Computed values

| formula | system | method | min. Hf-O bond distance [Å] | longest Hf–O bond [Å] | surface–adsorbate Hf–N bond length [Å] |
|---|---|---|---|---|---|
| hydroxyl-covered monoclinic HfO2(-111) with OH densities of 2.3 nm⁻² (terminal) and 2.3 nm⁻² (bridging) | surface Hf atom (bonded to 6 O, and to N of the adsorbate; 1.7 Å below the adsorbate-free surface's top heavy atom; one of 2 alike) beside intact adsorbed Hf(NEtMe)4, adsorbate coverage of 0.76 per nm² | r2SCAN+rVV10 | 2.08 | 2.28 | 2.38 |